Simulation summary

formula, symmetry, functional, theoretical band gap [eV]
C10H13ClN3O3P, P-1, DFT-HSE06, 4.14
V2IrS6, "P-1, #2", DFT-HSE06, 1.27
Sc4C2PH, Cmcm, DFT-HSE06, 0.39
RhCoW2, "P4/mmm, #123", DFT-r2SCAN, 0.00
TcTaS4, "Pm, #6", DFT-HSE06, 0.96
LaAgK2Br6, "P2_1/c, #14", DFT-HSE06, 4.49
PbCsAsO4, "P2_1/m, #11", DFT-HSE06, 4.73
AlCu2Ba2F12, "P-1, #2", DFT-HSE06, 0.82